1. NV2Zn (P63/mmc, #194), neutral nitrogen antisite on the zinc site (N_Zn), 32-atom simulation cell, with respect to the elemental phases: PET-OMat-S (machine-learned potential) formation energy 1.1 eV
2. AsCu3S2Se2 (Fmm2, #42): SOGGA density of states within about 0.4 eV of the Fermi level 0.326 states/eV per atom
3. In5Al3As8 (R3m), Si substituting for As (site 3 of 8), 1 in 24: DFT (LDA) (remark: doubtful: it includes the strain energy of another functional's geometry) substitution energy 1.7 eV
4. AgGaS2 (Pmn21, #31), (100) face, 3.9 Å thick layer: DFT (r2SCAN) surface energy 0.2 J/m²
5. Mg2RhIn3 (Pmma), neutral Mg interstitial, 24-atom cell, from the pure elements: r2SCAN+D3(BJ)-ATM formation energy 1.5 eV
6. F6Fr2LuRb (Fm-3m, #225), (110) face, 13.6 Å thick layer: DFT (r2SCAN) surface energy 0.3 J/m²
7. Ga2PtZr (Pnma, #62), (001) face, 4.9 Å thick layer: DFT (PBEsol) density of states within about 0.2 eV of the Fermi level 0.583 states/eV per atom
8. Pd12Sc3Zr (P4/mmm, #123), tantalum on the scandium site (Ta_Sc) (site 2 of 2), substituted fraction x = 1/6: PET-OMAD-S (machine-learned potential) substitution energy 1.1 eV